DFT results

Q: What does HSE06 on r2SCAN geometries give for a Zn atom (bonded to 4 O; 2.14 Å from the defect) at interstitial H (charge +1; as a hydroxyl; nearest metals Zn at 2.1 Å, Zn at 2.4 Å, In at 2.6 Å, In at 2.7 Å and Zn at 2.7 Å) in amorphous In-Zn mixed oxide with a molar In-to-Zn ratio of 1:3 (remark: such values missed their lab check; a learned potential made the glass; includes a lasting rearrangement of the glass)?
A: The zinc-67 quadrupolar coupling C_Q is -28.5 MHz.

Task: estimate the DFT-r2SCAN result for interstitial F in a stack of monoclinic HfO2(010) between TiN(001) electrodes with 7.5 more O per nm² (0.6 Å from the electrode's outer plane at interface 1, 9.4×10¹³ per cm²) (remark: one site in one model).
Answer: number of electrons the electrode gains from the defect, from Bader analysis -0.91, shortest bond distance from the F atom, to a neighboring Ti 2.04 Å and QTAIM atomic charge of F -0.80 e

Task: estimate the LAK on r2SCAN geometries result for an O atom (neighbours Ga at 1.84 Å (which has 4 O), In at 2.04 Å (6 O), In at 2.13 Å (6 O); 2.95 Å from the defect) at an O vacancy holding one H (charge +1; as H on metal; the missing O was bonded to 1 In and 2 Ga; nearest metals Ga at 1.8 Å, In at 2.2 Å, Ga at 2.9 Å, Ga at 3.4 Å and Ga at 3.6 Å) in a-InGaZnO (In:Ga:Zn = 2:3:1) (remark: such values missed their lab check; a learned potential made the glass; includes a lasting rearrangement of the glass).
Answer: C_Q(¹⁷O) 5.06 MHz and EFG tensor asymmetry 0.25

Task: estimate the rev-vdW-DF2 result for NMe3 adsorbed on bare NiSi(010), in the setting Pnma, whose b is the shortest axis (molecular adsorption, coverage 0.89 nm⁻²) (remark: the thin slab distorts).
Answer: shortest interfacial N-Si bond, adsorbate N to substrate Si 2.09 Å

Q: What does HSE06 (partly with r2SCAN force constants) + T-matrix and Boltzmann transport give for Ge(Zn) in rhombohedral indium gallium zinc oxide (space group R3m, #160) (ordered structure, charge state +2, phonon-carrier scattering neglected, defect concentration 1×10²⁰ cm⁻³, directionally averaged) (remark: the same calculation in r2SCAN missed its lab check on dopants that give free carriers; the defect's scattering is probably a little low; the real, disordered material conducts heat much less well)?
A: The lattice contribution to the thermal conductivity at 200 K is 33.7 W m⁻¹ K⁻¹, the lattice contribution to the thermal conductivity at 400 K is 15.4 W m⁻¹ K⁻¹ and the lattice contribution to the thermal conductivity at 600 K is 10.0 W m⁻¹ K⁻¹.

Task: estimate the HSE06 + transition-state theory with a kT/h prefactor result for O vacancy in the vicinity of the a-InGaZn4O7/a-HfO2 interface (2.7 Å into the amorphous InGaZn4O7 from interface 1, total charge +2, reaction: H in the O vacancy + H on a nearby anion → the vacancy + H2) (remark: one path at one site in one model; not checked against measurements).
Answer: base-10 logarithm of the zero-point-corrected forward rate in s⁻¹ at 125 °C 6.0, base-10 logarithm of the zero-point-corrected forward rate in s⁻¹ at 400 °C 9.0, log10(k_rev/s⁻¹) with zero-point energy correction at 125 °C 10.8 and log10(k_rev/s⁻¹) with zero-point energy correction at 400 °C 11.9

Q: What does PBE0-D3(BJ)//ωB97X-D3(BJ) give for gaseous Al(nPr)Cl (name: chloro(propyl)aluminium)?
A: The adiabatic ionization potential is 6.60 eV.

Q: What does r2SCAN ΔSCF on r2SCAN+rVV10 geometries give for a C atom (in a molecule with no bond to the surface; bonded to 3 H and C) of intact adsorbed BuNH2 on α-cristobalite SiO2(101) surface with 4.9 single silanol groups per nm² (at a coverage of 0.61/nm²) (remark: its lab check passed, but had no case like this)?
A: The carbon 1s ionisation energy referred to the adsorbate-free surface's vacuum level after calibration against a single measured line is 290.25 eV.

Q: What does transition-state theory on HSE06-D3(BJ)//r2SCAN+rVV10 give for the etch step F2(g) → F (on a further Si) + F (on its neighbour Si and the site's own Ge), with the surface's Si-Ge (the named bond) parted (the first reaction of F2 near the Ge-Si back bond of (*Si)2(*SiF)GeF; Ge in place of the reacting Si atom) on Si(100) 2×1 with both atoms of every dimer bearing one F (1.18 nm^2 surface supercell) (remark: r2SCAN+rVV10 missed its lab check on barriers; another bond may react more easily)?
A: The log10(rate/s⁻¹) per free site, from the gas at 1 Torr and 25 °C is 0.3, the log10(rate/s⁻¹) per free site, from the gas at 1 Torr and 250 °C is 1.6 and the log10(rate/s⁻¹) per free site, from the gas at 1 Torr and 600 °C is 2.4.

Task: estimate the PBEsol on rescaled r2SCAN geometries result for a free-standing [100] NW (diameter 1.68 nm) of cubic copper (space group Fm-3m, #225) (69 atoms per period) (remark: not checked against measurements).
Answer: E − E_bulk per atom at 0 K 0.330 eV atom⁻¹ and effective surface energy γ_eff at 0 K (excess energy per nominal area) 1.95 J m-2

Task: estimate the r2SCAN-D4//ωB97X-D3(BJ) result for the gas-phase dissociation LaO(OH) → LaO + OH (remark: not checked against measurements).
Answer: ΔE_diss(0 K) 4.71 eV

Task: estimate the transition-state theory on r2SCAN+rVV10 result for Mo(C6H6)2 adsorbed on AlN(0001) slab in which three of every four top aluminum atoms carry NH2 and the fourth carries NH3 (A = 1.00 nm², P = 10 Pa) (remark: not checked against measurements; a structure isn't fully relaxed; the polar slab has an unscreened field).
Answer: log10 of the fractional coverage of physisorbed or chemisorbed intact molecules in equilibrium with the gas at 250 °C, not counting reactions -7.1

Q: What does PBE0-D3(BJ)/SMD//B3LYP-D4 with no outer waters give for the ligand substitution [Ru(NO3)(H2O)5]²⁺ + NO3⁻ ⇄ [Ru(NO3)2(H2O)4]⁺ + H2O in aqueous medium (ligand, in any protonation state: nitrate) (remark: the same calculation in ωB97M-V/SMD missed its lab check; the method's mean absolute error on like measurements is 8.8 log units)?
A: The log10 of the association constant at 25 °C is 4.4.

Q: What does DFT-r2SCAN give for an O atom (bonded to 1 In, 1 Ga and 1 Zn; 3.92 Å from the defect) at an O vacancy (charge 0; the missing O was bonded to 2 In, 1 Ga and 1 Zn; nearest metals In at 1.7 Å, Zn at 1.9 Å, In at 2.5 Å, Ga at 2.6 Å and Zn at 3.5 Å) in a-InGaZnO (In:Ga:Zn = 4:2:3) (remark: not checked against measurements; a learned potential made the glass; it may ionize in a larger cell; with the core hole its sign may differ)?
A: The initial-state oxygen 1s core-electron binding energy minus its mean value in the film without defects is -0.07 eV and the initial-state contribution to the O 1s binding energy shift, referenced to the same atom with no defect present is -0.02 eV.

Q: What does PBE0-D3(BJ)//ωB97X-D3(BJ) give for the electron-impact fragmentation of AgCl(CO) gas into the cation Ag(CO)⁺ and the atomic anion Cl⁻ (remark: not checked against measurements)?
A: The thermodynamic threshold energy at 0 K is 7.26 eV.

Q: What does DFT-PBEsol give for C15 Mo2Hf (remark: not checked against measurements)?
A: The Fermi surface area (both spin channels included) is 26.5 Å⁻², the Fermi velocity averaged over the Fermi surface is 6.29 ×10⁵ m/s and the DOS at EF is 0.501 states/(eV atom).

Q: What does transition-state theory with Eckart tunneling on PBE0-D3(BJ)//ωB97X-D3(BJ) give for the gas-phase ligand exchange WCl6 + SiH3N(CH3)2 → W(N(CH3)2)Cl5 + SiH3Cl (remark: not checked against measurements; part of the path wasn't followed, so the barrier may be higher)?
A: The log10 k_HPL at 100 °C (k in cm³/molecule/s) is -30.2, the log10 k_HPL at 200 °C (k in cm³/molecule/s) is -27.2, the log10 k_HPL at 300 °C (k in cm³/molecule/s) is -25.3 and the log10 k_HPL at 400 °C (k in cm³/molecule/s) is -23.8.

Q: What does r2SCAN+rVV10//rev-vdW-DF2 give for surface decomposition of CFCCHC(CF2)O* to CF2CCHCCF* + O* on the Al termination of θ-CuAl2(001) (remark: the same calculation in rev-vdW-DF2 missed its lab check)?
A: The activation energy (Ea) relative to the adsorbed reactant state is 1.08 eV.

Task: estimate the scalar-relativistic r2SCAN result for a free pair of neutral iron and cobalt atoms (lowest electronic state found, unrestricted calculation).
Answer: spin-squared expectation value ⟨S²⟩ at 0.25 Å 3.76, spin-squared expectation value ⟨S²⟩ at 0.3 Å 3.76, spin-squared expectation value ⟨S²⟩ at 0.35 Å 3.76, spin-squared expectation value ⟨S²⟩ at 0.4 Å 3.76, spin-squared expectation value ⟨S²⟩ at 0.45 Å 0.75 and spin-squared expectation value ⟨S²⟩ at 0.5 Å 3.76

Task: estimate the rev-vdW-DF2 result for the band of the N-H stretch of weakly hydrogen-bonded NH bonded to two Si (one mode per cell) at the reacting site before the step N-H* + SiH3(NiPr2) → N-SiH3* + HNiPr2 on (0001) surface of β-Si3N4 bearing 6.0 NH2 and 6.0 NH per square nanometer (supercell cross-section 1.5 nm²) (remark: not checked against measurements).
Answer: out-of-plane IR intensity per cell 12 km/mol

Task: estimate the ωB97M-V//ωB97X-D3(BJ) result for the gas-phase DEA pathway of Mo(PF3)4 with Mo(PF3)3⁻ as the ionic fragment and PF3 as the neutral fragment (remark: not checked against measurements).
Answer: thermodynamic threshold energy at 0 K -0.24 eV

Q: What does rev-vdW-DF2 give for Ru(0001) with adsorbed CH3C(CH)CH3?
A: The net atoms-in-molecules (AIM) charge of the adsorbate is -0.42 e, the ΔWF on adsorption, 1.02 nm² per adsorbate is -0.68 eV and the highest adsorbate normal-mode frequency (harmonic approximation) is 2993 cm-1.

Task: estimate the r2SCAN+rVV10 result for Pca2₁ Hf0.5Zr0.5O2 with 3.12% Mg on cation sites, compensated by vacancies on 1.56% of O sites (+2% biaxially strained (001) film, disorder represented by a single Zr16Hf15MgO63 SQS, concerted polarization flip along the tetragonal pathway) (remark: not checked against measurements; the tetragonal structure is no minimum here, so the path may pass by others).
Answer: ΔEsw (switching barrier) 49.3 meV per formula unit, ΔE between final and initial polarization states, E_final − E_initial, with dopants kept on their original sites 9.7 meV per formula unit and spontaneous polarization Ps (half the switched charge along c) 42.5 μC/cm²

Q: What does DFT-r2SCAN give for an O atom (bonded to 3 In; 2.85 Å from the defect) at interstitial H (charge -1; as a hydroxyl; nearest metals In at 2.7 Å, In at 2.7 Å, In at 3.0 Å, In at 3.3 Å and In at 3.5 Å) in a-InGaZnO (In:Ga:Zn = 3:1:1) (remark: such values missed their lab check; a learned potential made the glass; it may ionize in a larger cell; metals trap two of the electrons, and in HSE06 such forms are almost never as stable as charge +1)?
A: The C_Q(¹⁷O) is 5.41 MHz and the EFG tensor asymmetry is 0.39.

Task: estimate the ωB97M-V//ωB97X-D3(BJ) result for gaseous SnBr3 (name: tin tribromide).
Answer: Br 4p contribution to the hole orbital after ionisation without geometry relaxation 49 %, Sn 5s contribution to the hole orbital after ionisation without geometry relaxation 25 %, Sn 5p contribution to the hole orbital after ionisation without geometry relaxation 24 % and RMS radius of the orbital vacated by vertical ionization 2.3 Å

Q: What does rev-vdW-DF2 give for the elementary step CH3C(CH2)(CH3)N* + * → CH3C(CH2)CH3* + N* on Mo(111)?
A: The length of the breaking C-N bond in the transition state is 2.02 Å, the imaginary frequency of the transition state (magnitude, rigid slab) is 266 cm-1, the net charge on the adsorbate at the saddle point (Bader partitioning) is -1.43 e and the ZPE difference between transition state and initial state is -0.04 eV.

Q: What does DFT-HSE06 give for an unsaturated bond on a Ga atom bonded to three N atoms, close to the interface of HfO2 on GaN(0001) (in GaN, 0.7 Å from interface 1 (HfO2 on Ga-face GaN(0001)), EF at the GaN VBM, referenced to molecular H2) (remark: one site in one model; not checked against measurements)?
A: The formation energy of the charge state +1 defect from the hydrogen-passivated site is -1.66 eV, the formation energy of the charge state 0 defect from the hydrogen-passivated site is 1.22 eV and the formation energy of the charge state -1 defect from the hydrogen-passivated site is 4.51 eV.

Task: estimate the transition-state theory on optB88-vdW//r2SCAN+rVV10 result for bis(ethylcyclopentadienyl)ruthenium adsorbed on a full inhibitor layer of acetic acid (bound by AcOH + OH* → C2H3O2* + H2O; 6.7 per nm²) on amorphous HfO2 with 6.7 OH per nm² (1.19 nm² cell) (remark: not checked against measurements; one patch of a glass that a learned potential made; with estimated vibrations).
Answer: Arrhenius Ea for molecular desorption at 250 °C 0.84 eV, log10 of the first-order rate constant for molecular desorption in s⁻¹ at 150 °C 8.2, log10 of the first-order rate constant for molecular desorption in s⁻¹ at 250 °C 10.2 and log10 of the first-order rate constant for molecular desorption in s⁻¹ at 350 °C 11.5

Task: estimate the r2SCAN+rVV10 result for pyridine adsorbed on amorphous Al2O3 with 7.2 OH per nm² (1.11 nm² cell) (remark: includes a surface proton's move; one patch of a glass that a learned potential made; the slab has a lower form).
Answer: Δμz of the cell on adsorption, with z along the outward normal and positive meaning positive end outward 0.65 e Å, ΔZPE for adsorption 0.07 eV and ΔS_ads (harmonic, 250 °C, 1 bar) -170 J/(mol K)

Q: What does LDA on r2SCAN+rVV10 geometries give for La in place of Hf paired with a vacancy of O at the 180° domain wall on (100) in polar orthorhombic (Pca21) HfO2 (with the tetragonal pattern reversed and the polar layers in register, charge +1, defect at (0, 0, 0) and (0.25, -0.25, 0.25) of the non-polar parent's cell, 3-fold O site, one defect per 51 Å² of wall, wall moving with oxygen crossing the cation plane) (remark: not checked against measurements)?
A: The Eb of the pristine domain wall (same wall area) is 0.124 eV.

Q: What does HSE06 on r2SCAN+rVV10 geometries give for Pca2₁ ZrO2 with 18.8% Al on cation sites, compensated by vacancies on 4.69% of O sites (stress-free, Zr26Al6O61 SQS supercell, one configuration) (remark: not checked against measurements; the polar phase is strongly distorted)?
A: The calculated band gap Eg (counting any defect levels) is 5.2 eV.

Q: What does PBE0-D3(BJ)//ωB97X-D3(BJ) give for the gas-phase dissociative ionization e⁻ + Ge(tBu)Cl3 → GeCl3⁺ + tBu + 2 e⁻ (remark: not checked against measurements)?
A: The thermodynamic threshold energy at 0 K is 11.48 eV.